Within r2SCAN+rVV10, the reaction O-SiH3* + AcOH → O-SiH2(OAc)* + H2 (co-reactant's ligand exchange; following O-H* + SiH3(NiPr2) → O-SiH3* + HNiPr2; the grafted Si is bonded to one O of the surface) on α-cristobalite SiO2(101) with a single-silanol surface concentration of 4.9 × 10¹⁴ cm⁻² (computational cell spanning 1.63 nm^2) (remark: charges from the smooth valence density) is found to have a transition-state Bader charge of the reacting silicon atom of 2.85 e. The reaction CH4(g) + H* → CH3* + H2(g) (exchange with a surface group; the two bonds swap partners) at a surface Si atom on H-covered 4H-SiC(11-20) (1.07 nm² cell) was studied in r2SCAN+rVV10 (remark: charges from the smooth valence density), where its transition-state Bader charge of the reacting silicon atom equals 2.78 e and its transition-state Bader charge of the reacting carbon atom equals -0.42 e.